AuLaSi [Immm] / DFT-r2SCAN / Si–Si nearest-neighbor distance 2.38 Å / minimum gold–silicon bond distance d_min 2.49 Å / minimum lanthanum–gold bond distance d_min 3.27 Å
C12H9Ag3As2N2O12 [P-1] / r2SCAN+rVV10 shifted to the HSE06 gap / long-wavelength index of refraction 1.89 / electronic part of the relative permittivity (ε_el) 3.59 / index of refraction n for 589 nm light 1.99 / long-wavelength birefringence 0.343 / Δn at 589 nm 0.435 / direct optical absorption onset E_onset at 1 μm⁻¹ 2.38 eV
Fe3Si4 [C2/m] / DFT-r2SCAN / Drude plasma frequency 2.56 eV / root-mean-square Fermi velocity 3.38 ×10⁵ m/s / ρ_0 × λ 27.6 ×10⁻¹⁶ Ω m² / min. plasma freq. 1.63 eV / plasma frequency along the direction where it is highest 3.33 eV / resistivity–mean free path product along the best axis 17.7 ×10⁻¹⁶ Ω m²
Ti2YZr2 [P4/mbm] / DFT-r2SCAN / average volume per atom 22.9 Å³ per atom
As2BiSn [R-3m] / r2SCAN+rVV10 / real part of the dielectric function at 633 nm -44 / ε_2 at 633 nm 38
Ni8PdV2 [P-1] / DFT-r2SCAN / net spin moment 0.00 μB/atom
AsSe4Y5 [Immm] / DFT-r2SCAN / ε″ (interband, 3 eV) 2.4 / ε″ (interband, 5 eV) 6.7
Br3InLiRb [P21/m] / r2SCAN+rVV10 / m_h* along b 5.4 m₀ / effective mass of holes at an angle of 3° to [101] 8.6 m₀
BaPdInSi2 [I4mm] / DFT-r2SCAN / volume-normalized absorption cross section of a small nanosphere in water (400–700 nm) 21 μm²/μm³ / volume-normalized absorption cross section of a small nanosphere in water (700–1350 nm) 5.4 μm²/μm³
Ca2RhZn3 [R-3m] / DFT-r2SCAN / incompressibility 74 GPa
Ge2InPt2 [C2/m] / DFT-r2SCAN / density of states at the Fermi level 0.23 per eV per atom
BaF4Mn [I41/amd] / r2SCAN+U / DOS effective mass m_d* of the conduction band 0.65 m₀ / effective conduction band density of states (300 K) 1.3e+19 cm^-3 / spacing of the two lowest conduction bands in the spin channel of the CBM 1.77 eV / hole mass 10 m₀ / effective hole mass for density of states calculations 27 m₀ / valence-band effective DOS at 300 K 3.5e+21 cm^-3
La2O5Se2Zr2 [I4/mmm] / DFT-r2SCAN / EFG V_zz (La) 5.85 ×10²¹ V/m² / asymmetry parameter η of the La EFG tensor 0.00 / absolute value of the nuclear quadrupole coupling constant of lanthanum 29.1 MHz / highest-frequency La NQR line 6.24 MHz / EFG V_zz (Zr) 4.63 ×10²¹ V/m² / asymmetry parameter η of the Zr EFG tensor 0.00
MgHgTe2 [I-42d] / r2SCAN+rVV10 / band gap pressure coefficient 89.8 meV/GPa / calculated slope of E_g versus the natural logarithm of volume -3.64 eV / calculated direct band gap deformation potential ∂E_g,dir/∂ln V -3.64 eV / bulk modulus 40.6 GPa
F8LiSrW [I-4] / r2SCAN+U / elastic constant C11 79.6 GPa / elastic constant C12 32.1 GPa / elastic constant C13 38.4 GPa / elastic constant C33 100 GPa / elastic constant C44 15.4 GPa / elastic constant C66 8.2 GPa
H3Li2N2Na [Pm] / DFT-r2SCAN / EFG V_zz (Na) 1.29 ×10²¹ V/m² / asymmetry parameter η of the Na EFG tensor 0.76 / absolute value of the nuclear quadrupole coupling constant of sodium 3.25 MHz / highest-frequency Na NQR line 1.77 MHz
Ni5Pt4Cu4 [I4/m] / DFT-r2SCAN / Bader volume averaged over Ni sites 10.3 Å^3 / Bader volume averaged over Pt sites 16.8 Å^3 / Bader volume averaged over Cu sites 10.7 Å^3
BeTe2Zn [Pna21] / DFT-r2SCAN / r2SCAN gap without SOC 2.34 eV
SrMnF5 [C2/c] / r2SCAN+U / rigidity modulus 21.4 GPa / Young's modulus (Y) 57.9 GPa / Poisson ratio 0.35 / mass per unit volume 3.50 g/cm^3 / bulk modulus 65.8 GPa / A^U 7.0
La2TaIr3Si4 [P-4m2] / DFT-r2SCAN / number of 5d electrons per lanthanum atom in filled states 2.2 / occupied La 5d band center relative to the Fermi level -2.94 eV / number of 4f electrons per lanthanum atom in filled states 0.2 / occupied La 4f band center relative to the Fermi level -1.90 eV / number of 5d electrons per tantalum atom in filled states 4.0 / occupied Ta 5d band center relative to the Fermi level -2.45 eV
C6H12MnO14P2 [P-1] / r2SCAN+U+rVV10 / Pugh ratio (K/G) 1.68 / longitudinal wave speed c_L 4.46 km s⁻¹ / transverse sound velocity 2.57 km s⁻¹ / average sound velocity 2.85 km s⁻¹ / θ_D 404 K / lower limit of lattice thermal conductivity 1.2 W/mK
OsOF5 [Pna21] / r2SCAN+rVV10 / net spin moment 0.14 μB/atom
GePd2SiSr [P4/nmm] / DFT-r2SCAN / Bader volume averaged over Sr sites 17.6 Å^3 / Bader volume averaged over Pd sites 21.4 Å^3 / Bader volume averaged over Ge sites 18.8 Å^3 / Bader volume averaged over Si sites 16.5 Å^3
FMn2O3 [Amm2] / DFT-HSE06 / magnitude of the largest Mn magnetic moment within atomic spheres 3.25 Bohr magnetons
CoMgSn4 [P4/mmm] / DFT-r2SCAN / maximum spin moment within an atomic sphere 0.59 Bohr magnetons
BiO14Ru4Y3 [R-3m] / r2SCAN shifted to the HSE06 gap / refractive index at 589 nm (E ⊥ c) 2.70 / refractive index along the c axis at 589 nm 2.66
ClCoSe [P21/m] / r2SCAN+rVV10 / effective hole mass for density of states calculations 4.7 m₀ / valence-band effective DOS at 300 K 2.6e+20 cm^-3 / splitting of the top two valence bands 0.26 eV
Sr4NiZn3 [Pmm2] / DFT-r2SCAN / elastic constant C11 57.9 GPa / elastic constant C12 17.8 GPa / elastic constant C13 19.0 GPa / elastic constant C22 40.4 GPa / elastic constant C23 24.7 GPa / elastic constant C33 27.6 GPa
Au3GeLa2 [Fmmm] / DFT-r2SCAN / bandwidth of hyperbolic dispersion 0.00 eV / average interband contribution to Im(ε) in the 800–2500 nm range 36
AlNiO4Sc [Imma] / r2SCAN+U / Pugh ratio (K/G) 2.06 / longitudinal wave speed c_L 8.64 km s⁻¹ / transverse sound velocity 4.69 km s⁻¹ / average sound velocity 5.23 km s⁻¹ / θ_D 713 K / lower limit of lattice thermal conductivity 2.1 W/mK
Rb2PdPoO6 [P-3m1] / DFT-HSE06 / calculated VBM–CBM gap 3.18 eV
alpha-Zn3(PO4)2 [C2/c] / DFT-r2SCAN / splitting of the top two valence bands 0.00 eV